{"compound": "gaseous RhH(CO)", "system": "name: carbonylhydridorhodium", "method": "G0W0@ωB97X-D3(BJ)//ωB97X-D3(BJ)", "remark": "not checked against measurements", "binding energy of the occupied level numbered 7 from the HOMO, degenerate sets counted once [eV]": 15.6, "binding energy of the occupied level numbered 8 from the HOMO, degenerate sets counted once [eV]": 18.6, "binding energy of the occupied level numbered 9 from the HOMO, degenerate sets counted once [eV]": 34.3}
{"compound": "pristine Ta(110)", "system": "intact adsorbed HfCl4, coverage 0.81 per nm²", "method": "r²SCAN on r²SCAN+rVV10 geometries", "remark": "partly dissociated, with a bond stretched by over 18%", "Φ (with adsorbate) [eV]": 4.19}
{"compound": "(2×2)-O/Ir(111), 0.25 ML in fcc hollow sites", "system": "band of the antisymmetric Ru-C stretch of CH bonded to two C and Ru (4 modes per cell) at the reacting site after the step RuCp2 → C10H9Ru* + H* (RuCp2 dissociates at a C-H bond of a ring), 1.0 nm² cell", "method": "rev-vdW-DF2", "remark": "such values missed their lab check in r2SCAN+rVV10; the product may have lower forms", "harmonic vibrational frequency (intensity-weighted average) [cm-1]": 385}
{"compound": "Ni(dmap)2 adsorbed on Ni/Si-terminated NiSi(111) precovered with 2.6 N(CH3)2 per nm²", "system": "1.54 nm² cell, dmap: 1-dimethylamino-2-propoxide", "method": "rev-vdW-DF2", "remark": "the layer rearranges into a higher form than its reference, and a lower one may exist", "shortest Ni–Si bond length between adsorbate and surface [Å]": 2.15, "shortest bond from adsorbate Ni to surface Ni [Å]": 2.72, "shortest O–Si bond length between adsorbate and surface [Å]": 1.69, "longest C–C bond in the adsorbed species [Å]": 1.54, "nickel–oxygen bond length in the adsorbate [Å]": 2.17, "maximum C-O bond length within the adsorbate [Å]": 1.46}
{"compound": "the aqueous cleavage of the Si-H bond of Si(SiH3)2(OH)-H (a cluster model of silicon) by F⁻ with NH4⁺", "system": "3 further explicit waters, etchant at 1 mol/L, its parts already together, associative path", "method": "ωB97M-V/SMD//B3LYP-D4", "remark": "this method missed its lab check", "gas-phase ΔE_el part of the activation Gibbs energy at 25 °C [kJ/mol]": -38.6, "continuum solvation component of the Gibbs free energy barrier at 25 °C [kJ/mol]": 58.8, "zero-point component ΔE_ZPE of the Gibbs activation energy at 25 °C [kJ/mol]": -4.8, "thermal enthalpy component of the free energy barrier at 25 °C [kJ/mol]": -1.1, "activation entropy term −TΔS‡ at 25 °C [kJ/mol]": 56.7}
{"compound": "diffusion of the Al self-interstitial in bulk NiAl", "method": "r²SCAN", "remark": "this method missed its lab check; the defect's lowest form includes an antisite, and might come apart", "migration energy barrier [eV]": 0.37}
{"compound": "amorphous Ta₂O₅ with 4.7×10¹⁴ OH/cm²", "system": "reaction O-H* + O-TiCl3* → (O)2TiCl2* + HCl (later ligand exchange; following O-H* + TiCl4 → O-TiCl3* + HCl; the grafted Ti is bonded to two O and one OH of the surface), 1.27 nm² cell", "method": "ωB97M-V//r²SCAN+rVV10", "remark": "not checked against measurements; may be largely strain; one patch of a glass that a learned potential made", "ΔE to the non-interacting products (reaction energy) [eV]": 0.59, "surface reaction energy excluding product desorption [eV]": 0.34, "energy needed to release the adsorbed product into the gas phase [eV]": 0.25}
{"compound": "bare amorphous HfO₂ plus 7.5 HCl/nm²", "system": "recoil ejection of HfCl4 from the surface, kick along the outward normal to the group HfCl4 as a whole with ligands that it shared with its neighbours, which has 2 Hf-Cl and 2 Cl-Hf bonds to the surface and whose Hf lies 2.09 Å below the highest atom, 1.19 nm² cell at 0 K", "method": "r²SCAN molecular dynamics", "remark": "not checked against measurements; a learned potential made the glass", "estimated kinetic energy of outward center-of-mass motion of escaped HfCl₄ for a recoil of 6.744 eV [eV]": 2.94}